DFT results

At the DFT-PBEsol level, HgZn3SSe3 (Cm) (+2.4% biaxial strain in the (001) plane, other dimensions held) shows a harmonic mean of the directional hole effective masses of 0.141 m₀, an E$_{strain}$ of 10.70 meV/atom and a half-trace of the in-plane stress tensor (compression negative) of 3.091 GPa.